1. MnB2TiO6 [R-3], neutral Ti vacancy, 40-atom cell: r2SCAN meta-GGA average nearest-neighbor outward relaxation at the defect site 0.382 angstrom, maximum host-atom displacement Δr_max 0.443 angstrom
2. Sb5As3Se12 [Pm]: SOGGA reciprocal of the direction-averaged inverse hole effective mass 0.587 m₀
3. VMoPt14 [P4/mmm], neutral vacancy on the platinum sublattice (site 1 of 5), 32-atom cell: HSE06 hybrid DFT (remark: doubtful: the cells may be in different spin or electronic states, so their differences needn't come from the stated change) average DOS within approximately ±0.4 eV of the Fermi level 0.666 states/eV per atom, spin polarisation in the vicinity of the Fermi level -22.77 %, M_tot per cell 1.825 Bohr magnetons
4. MnNi3 [P63/mmc]: PBEsol+SOC magnetic moment per atom 1.23 μB per atom [lab value: MnNi3 (Cu3Au type, Pm-3m): saturation moment per atom 1.1 μB (0 K, ordered)]
5. LaPtPdAl2 [P4/nmm], (100) surface, 6.5 Å film: HSE12s (remark: doubtful: it includes the strain energy of another functional's geometry) surface energy σ 1.29 J m-2
6. Sr2Y2O5 [C2/m]: DFT-LDA (remark: doubtful: it includes the strain energy of another functional's geometry) formation energy per atom -3.51 eV atom⁻¹
7. ilmenite-type MgTiO3, iron dopant on a magnesium site, 1 in 8: DFT (PBEsol) substitutional energy 4.15 eV
8. Hf2VZn (110) surface [P4/mmm], 20.8 Å film: HSE06 hybrid DFT magnetic moment per atom 0.63 μB per atom
9. Mn3PtN [P-4m2], neutral oxygen interstitial defect, 40-atom cell, from the pure elements: DFT (PBEsol) ΔE_f 0.43 eV
10. La3Bi2Te (100) surface [Immm], 9.2 Å film: HSE06 hybrid DFT theoretical band gap 0.00 eV
11. BaCu2Al (010) surface [Pmmn], 6.9 Å film: TM (remark: doubtful) average DOS within approximately ±0.2 eV of the Fermi level 0.805 states/eV per atom
12. Mg2AgAlS4 [I-42m]: r2SCAN meta-GGA unit-cell parameter a 5.718 angstrom, c-axis length 10.75 angstrom
13. Ga9Al17PbP18As9 [Imm2]: DFT-LDA (remark: doubtful) largest single-site spin moment (m_max) 0.000 Bohr magnetons
14. Ni2PtF8 (100) surface [C2/m], 9.2 Å film: HISS (remark: not the ground state) ionization potential (IP) 9.57 eV
15. AgCuAl6 [Fm-3m]: WC (remark: doubtful) average DOS within approximately ±0.4 eV of the Fermi level 0.384 states/eV per atom
16. W4Ir5Zn [P4/mmm], neutral carbon interstitial defect, 40-atom cell: r2SCAN+SOC average DOS within approximately ±0.4 eV of the Fermi level 0.445 states/eV per atom